AuSn3Se2 [I4/mmm]
functional: r2SCAN+rVV10
E_form: -0.32 eV per atom

Sc4ZrO [C2/c, #15]
functional: r2SCAN+rVV10
magnetization M: 0.00 Bohr magnetons per atom

LiHf4N5 [I4/m, #87]
functional: DFT-r2SCAN
mass density: 11.68 g/cm^3
cohesive energy Ec: 6.95 eV per atom
density of states at the Fermi level: 0.189 per eV per atom

Lu3TlC [Pm-3m, #221], (110) surface
functional: DFT-r2SCAN
electron work function: 2.44 eV

Hf3PtN [Cmcm, #63], (131) surface
functional: DFT-r2SCAN
E_surf: 2.16 J m-2

YScO3 [Pnma]
functional: r2SCAN+U+rVV10
E_form: -3.95 eV per atom

Zr5Se8 [C2/m, #12]
functional: DFT-r2SCAN
E_form: -1.58 eV per atom

rock salt vanadium nitride [Fm-3m, #225]
functional: DFT-r2SCAN
mass density: 6.05 g/cm^3
formation energy ΔEcp relative to the most competing phases: 132 meV/atom
cohesive energy Ec: 5.95 eV per atom
density of states at the Fermi level: 0.80 per eV per atom
observed: density = 6.11 g/cm³ (cubic), cohesive energy = 293 kcal/mol, or 6.35 eV per atom